HSE06 ΔSCF on r2SCAN geometries run on 4H-SiC, Cl–Si defect pair (Cl_C–Si_C), 4H polytype, charge +3, on the C site with 4 Si at 1.89 Å, atom: Cl with 4 Si at 2.24 to 2.38 Å, part of the defect (remark: such values missed their lab check, which had only other elements) finished: Cl 2p binding energy minus that of chlorine substituting for carbon in charge state +3 = -0.12 eV